DFT results

crystal, space group, system, functional, result
Ti5Mo3Al4N4, "P3m1, #156", -, HSE12s, electronic DOS in a window of about ±0.4 eV centered on the Fermi energy 0.420 states/eV per atom
Sc4CNSe2, P2/m, "neutral C vacancy, 32-atom cell", HISS, electronic DOS in a window of about ±0.4 eV centered on the Fermi energy 0.273 states/eV per atom
CdBiSb, P1, "neutral Bi-on-Cd antisite (site 2 of 2), 36-atom cell", r2SCAN-L, electronic DOS in a window of about ±0.4 eV centered on the Fermi energy 0.414 states/eV per atom
La5As4Bi, "R-3m, #166", "neutral La vacancy (V_La) (site 2 of 3), 40 atoms per supercell", PBEsol, electronic DOS in a window of about ±0.4 eV centered on the Fermi energy 0.377 states/eV per atom
Co3Si, "P6_3/mmc, #194", -, LDA, electronic DOS in a window of about ±0.4 eV centered on the Fermi energy 1.392 states/eV per atom
Co2PtNi9, "P-3m1, #164", -, PBEsol, electronic DOS in a window of about ±0.4 eV centered on the Fermi energy 1.376 states/eV per atom; electron spin polarization in an energy window around E_F -65.91 %; shear modulus (VRH average) 108.0 GPa; Hill Young's modulus E_H 281.2 GPa; maximum phonon frequency at Γ (simulation cell) 305.9 cm^-1; max. atomic spin moment m_s 1.814 μ_B
V4Cr3Ru, "Pmmm, #47", "neutral O interstitial (O_i), 32 atoms per supercell", LDA, electronic DOS in a window of about ±0.4 eV centered on the Fermi energy 0.692 states/eV per atom
Zr3AlS, Cmcm, -, TM, electronic DOS in a window of about ±0.4 eV centered on the Fermi energy 0.686 states/eV per atom
LuCuAs2, P4/nmm, "Au substituting for Cu, 1 in 8", HSE06, electronic DOS in a window of about ±0.4 eV centered on the Fermi energy 0.161 states/eV per atom
TaNb2Mo5, "I4/mmm, #139", -, r2SCAN, electronic DOS in a window of about ±0.4 eV centered on the Fermi energy 0.550 states/eV per atom
Ru5Si3, Pbam, "Ge substituting for Si (8-fold site), 1 in 12", HISS, electronic DOS in a window of about ±0.4 eV centered on the Fermi energy 0.368 states/eV per atom
Ba3LaO4, "C2/m, #12", "neutral N interstitial (N_i), 32 atoms per supercell", PBEsol, electronic DOS in a window of about ±0.4 eV centered on the Fermi energy 0.124 states/eV per atom
Y8As3Te4Se, "R-3m, #166", "Lu incorporated on the Y sublattice (Lu_Y) (next to 3 As and 3 Te), 1-in-16 replacement", PBEsol, electronic DOS in a window of about ±0.4 eV centered on the Fermi energy 0.383 states/eV per atom
Ti2TaSn, "P4_2/mmc, #131", "Mn incorporated on the Ti sublattice (Mn_Ti), 1-in-16 replacement", PBEsol, electronic DOS in a window of about ±0.4 eV centered on the Fermi energy 1.325 states/eV per atom; electron spin polarization in an energy window around E_F -2.43 %; total spin moment per cell 2.038 μ_B; max. atomic spin moment m_s 1.527 μ_B
Nb8MoRh7, "Cmmm, #65", distant dopant pair, HISS, electronic DOS in a window of about ±0.4 eV centered on the Fermi energy 0.582 states/eV per atom
Co6CuAg, "Pmm2, #25", -, r2SCAN, electronic DOS in a window of about ±0.4 eV centered on the Fermi energy 0.719 states/eV per atom; electron spin polarization in an energy window around E_F -61.74 %; shear modulus (VRH average) 66.72 GPa; Hill Young's modulus E_H 177.8 GPa; max. atomic spin moment m_s 2.041 μ_B; enthalpy of mixing ΔH_mix from the Pmmn end members Co3Ag and Co3Cu 15.64 meV per atom